{"compound": "Ni3Si", "space_group": "Pm-3m", "system": "iridium at the silicon position (Ir(Si))", "method": "DFT (r2SCAN)", "Bader charge on Ir [e]": -0.48, "Ir site moment, m(Ir) [μ_B]": 0.85, "relaxation volume ΔV_rel [Å^3]": 6.1, "shortest Ir-Ni interatomic distance [Å]": 2.49}